Calculated properties

## CdSnSiS4 (#82)
r2SCAN+rVV10 results
formation energy from the elements: -0.64 eV/atom